Calculations on Ga on the Ge site in alpha-Ge3N4 (direct coordinates 0.09 0.83 0.3, Wyckoff symbol 6c) with HSE06 (remark: further charges may be stable) yield a transition level above valence band (0/-1) of 0.80 eV and a transition level below conduction band (0/-1) of 3.00 eV.
Calculations on Se vacancy in zinc-blende ZnSe (F-43m) with r2SCAN yield a transition level above valence band (+2/0) of 1.05 eV.
With r2SCAN+rVV10 with HSE06 band edges, we obtain for I on the Te site in antifluorite K2Te a transition level above valence band (+1/0) of 2.85 eV and a transition level below conduction band (+1/0) of 0.14 eV.
With r2SCAN with HSE06 band edges, we obtain for N on O's site in monoclinic ZrO2 (P21/c) (site 4e at 0.43 0.17 0.66) (remark: further charges may be stable) a transition level above valence band (0/-1) of 2.04 eV and a transition level below conduction band (0/-1) of 3.17 eV.
Calculations on Zn vacancy in BaZnF4 (Cmc21) with HSE06 (remark: further charges may be stable) yield a transition level above valence band (0/-2) of 0.87 eV and a transition level below conduction band (0/-2) of 6.26 eV.
Calculations on a defect pair of Zr on the In site and a missing In atom in c-In2O3 with PBE0 (remark: Zr_In–v_In(+2) can rearrange into a lower defect; the host may rearrange around Zr_In–v_In(+2); the host may rearrange around Zr_In–v_In(+1)) yield a transition level above valence band (+2/+1) of 0.92 eV.
With DD-RSH-CAM, we obtain for Mg on Y's site in YAl3N4 (Cm) a transition level above valence band (+1/0) of 1.06 eV, a transition level below conduction band (+1/0) of 3.23 eV, a transition level above valence band (0/-1) of 1.49 eV and a transition level below conduction band (0/-1) of 2.80 eV.
Calculations on Gd on the Sn site in rutile SnO2 with r2SCAN with HSE06 band edges (remark: further charges may be stable; 4f levels left out) yield a transition level above valence band (0/-1) of 0.89 eV and a transition level below conduction band (0/-1) of 1.95 eV.
Calculations on interstitial Y in YVO4 (I41/amd) with r2SCAN with HSE06 band edges (remark: further charges may be stable) yield a transition level above valence band (+3/+2) of 2.75 eV and a transition level below conduction band (+3/+2) of 1.74 eV.
Calculations on H at an interstitial site in majindeite (Mo3Mg2O8) with HSE06 yield a transition level above valence band (+1/0) of 1.68 eV, a transition level below conduction band (+1/0) of 1.30 eV, a transition level above valence band (0/-1) of 2.83 eV and a transition level below conduction band (0/-1) of 0.15 eV.
Calculations on Ni on the Al site in AlHg2AgS4 (I-42m, tetragonal) with r2SCAN with HSE06 band edges (remark: further charges may be stable) yield a transition level above valence band (+3/0) of 0.05 eV, a transition level below conduction band (+3/0) of 1.51 eV, a transition level above valence band (0/-1) of 1.01 eV and a transition level below conduction band (0/-1) of 0.56 eV.
Calculations on interstitial H in Zn4Te3Se (P-43m) with HSE06 yield a transition level above valence band (+1/-1) of 1.30 eV and a transition level below conduction band (+1/-1) of 0.79 eV.